Computed values

Crystal  Case  Functional  Remark  +2/0 CTL referenced to the VBM of amorphous La2O3 [eV]
an O vacancy with 2 N in place of 2 O beside it near the interface of amorphous La2O3 on amorphous SiO2  0.5 Å into the amorphous La2O3 from interface 1  TASK  one site in one model; involves a charge at which the stack's own anions bond to each other; the same calculation in HSE06 missed its lab check  0.68